RhCl(PF3)2 on Si-precovered Rh(211) (4.5 Si/nm²) (1.78 nm² cell) was studied in rev-vdW-DF2 (remark: a bond is so stretched that an adsorbate may be little more than its pieces; it may split as it lands), where its q$_{ads}$ (Bader) equals -0.64 e, its adsorbate-induced work function change equals 0.02 eV and its highest harmonic wavenumber of the adsorbate equals 851 cm^-1. Within rev-vdW-DF2, the Si$_{2}$H$_{6}$ adsorbate on the CoSi(100) slab with mixed Co–Si termination and a pre-existing adlayer of 3.4 CH$_{2}$CHCH$_{2}$ units per nm² (lateral cell area: 1.17 nm²) (remark: the layer rearranges into a higher form than its reference, and a lower one may exist; an adsorbed state may be short-lived; it may split as it lands) is found to have a q$_{ads}$ (Bader) of -0.10 e, an adsorbate-induced work function change of 0.29 eV and a highest harmonic wavenumber of the adsorbate of 2145 cm^-1. Ir(100) with adsorbed CHCHCCHCH was studied in rev-vdW-DF2, where its q$_{ads}$ (Bader) equals -0.58 e, its adsorption-induced work function change at a coverage of one adsorbate per 1.19 nm² equals -0.77 eV and its highest harmonic wavenumber of the adsorbate equals 3022 cm^-1. SiH3SiH2SiH2 adsorbed on Si-terminated CoSi2(111) precovered with 3.4 acac per nm² (1.49 nm² cell, acac: acetylacetonate) was studied in rev-vdW-DF2 (remark: the surface itself rearranges; the layer has a lower arrangement that the search missed), where its q$_{ads}$ (Bader) equals -0.25 e, its adsorbate-induced work function change equals 0.20 eV and its highest harmonic wavenumber of the adsorbate equals 2187 cm^-1. NH$_{3}$ adsorbed on N-precovered (5.9 nm⁻²) Si-terminated NbSi$_{2}$(10$\bar{1}$2) (lateral cell area: 1.53 nm²) was studied in rev-vdW-DF2 (remark: the surface itself rearranges; the layer rearranges into a lower form than its reference; an adsorbed state may be short-lived), where its q$_{ads}$ (Bader) equals 0.05 e, its adsorbate-induced work function change equals -0.98 eV and its highest harmonic wavenumber of the adsorbate equals 3433 cm^-1. Mo(NH3)Cp2 adsorbed on Mo/N-terminated β-Mo2N(001) was studied in rev-vdW-DF2 (remark: an adsorbate's ring lies on the surface, and has nearly left its metal), where its q$_{ads}$ (Bader) equals -1.34 e, its adsorption-induced work function change at a coverage of one adsorbate per 1.62 nm² equals -0.97 eV and its highest harmonic wavenumber of the adsorbate equals 3420 cm^-1. N$_{2}$O adsorbate on a clean GaAs(110) substrate (molecular adsorption, coverage 0.74 nm⁻²) was studied in r2SCAN+rVV10 (remark: at best metastable, as a reacted form is lower in r2SCAN+rVV10), where its adsorbate net charge from Bader analysis equals -0.03 e and its ΔE$_{vac}$ on adsorption equals -0.21 eV. Within r2SCAN+rVV10, acetylacetone (enol) adsorbed on graphite(0001) (coverage 0.77 per nm², intact) is found to have an adsorbate net charge from Bader analysis of -0.01 e and a work function shift upon adsorption of -0.12 eV.